DFT results

A (111) film of Ir2P (about 10 Å thick, with Ni for the outermost Ir) was studied in DFT (PBE), where its average nearest-neighbor distance ⟨dNN⟩ equals 2.365 Å, its thickness excluding van der Waals radii equals 7.327 Å and its shortest interatomic distance between a substituted site and the remainder of the film equals 2.330 Å.